{"formula": "SiMe3(NMe2) adsorbed on chlorinated monoclinic HfO2(-111), with 2.3 terminal Cl and 6.9 bridging Cl per nm²", "case": "molecular adsorption, coverage 0.76 nm⁻²", "xc": "RPBE-D3//r2SCAN+rVV10", "remark": "not checked against measurements", "adsorption energy (negative if bound) [eV]": -0.51}
{"formula": "H2O2 adsorbed on Si(100)-(2×1), with one NH2 and one H on each dimer, and every NH2 on the same side of the row", "case": "coverage 0.85 per nm², intact", "xc": "ωB97M-V//r2SCAN+rVV10", "remark": "not checked against measurements; at best metastable, as a reacted form is lower in r2SCAN+rVV10", "adsorption energy (negative if bound) [eV]": -0.62}
{"formula": "BiCl3 adsorbed on hydroxylated α-Al2O3(0001), with 15.3 bridging OH per nm²", "case": "coverage 0.73 per nm², intact", "xc": "r2SCAN+rVV10", "remark": "not checked against measurements", "adsorption energy (negative if bound) [eV]": -1.98}
{"formula": "H2 on an amorphous SiO2 surface with an Si-CH3 density of 4.1 nm⁻²", "case": "molecular adsorption, coverage 0.69 nm⁻²", "xc": "rev-vdW-DF2//r2SCAN+rVV10", "remark": "not checked against measurements; one small patch, and a learned potential made the glass", "adsorption energy (negative if bound) [eV]": -0.10}
{"formula": "MeSO3H adsorbed on TiN(111), with a full layer of O in the places of the next N, and H on one O in three", "case": "molecular adsorption, coverage 1.08 nm⁻²", "xc": "vdW-DF2", "remark": "not checked against measurements; an idealized termination; at best metastable, as a reacted form is lower in r2SCAN+rVV10", "adsorption energy (negative if bound) [eV]": -0.94}
{"formula": "Al(CH3)3 adsorbate on Mo(110)", "xc": "r2SCAN+rVV10//rev-vdW-DF2", "remark": "the same calculation in rev-vdW-DF2 missed its lab check; some starts fell apart, so it may be short-lived", "adsorption energy (negative if bound) [eV]": -2.17, "formation energy (against Al(s), CH4(g) and H2(g)) [eV]": 0.01}
{"formula": "SiH3(NiPr2) adsorbed on Ru(0001), with a quarter layer of O in hcp hollows (2×2)", "case": "coverage 0.99 per nm², intact", "xc": "vdW-DF2", "remark": "not checked against measurements; at best metastable, as a reacted form is lower in r2SCAN+rVV10", "adsorption energy (negative if bound) [eV]": -1.08}
{"formula": "SiMe3Cl adsorbed on β-Si3N4(0001) with 6.0 OH and 6.0 NH per nm²", "case": "molecular adsorption, coverage 0.67 nm⁻²", "xc": "RPA@PBEsol//r2SCAN+rVV10", "remark": "not checked against measurements; the surface is metastable, as it has a lower form", "adsorption energy (negative if bound) [eV]": -0.32}